Calculated properties

Crystal, Symmetry, Case, Theory, Surface formation energy [J/m2]
Cd3MnTe4, No. 25, (0 0 1) slab, r²SCAN+rVV10, 0.54
FeSbTe, P21/c, (010) surface, r2SCAN meta-GGA, 0.65
indium niobate, No. 13, (0 1 0) slab, r2SCAN meta-GGA, 0.90
Zn2Sn2AsP3, No. 5, (3 0 -1) slab, r2SCAN meta-GGA, 0.82
TmMn6InSn5, No. 187, (10-11) slab, r2SCAN meta-GGA, 0.95
Fe5AlSi4, P212121, (100) surface, r2SCAN meta-GGA, 2.03
Cd4OS3, Pmn21, (010) surface, r²SCAN+rVV10, 0.60
bis(pentafluorophenyl) telluride, No. 4, (1 0 1) slab, r²SCAN+D4, 0.10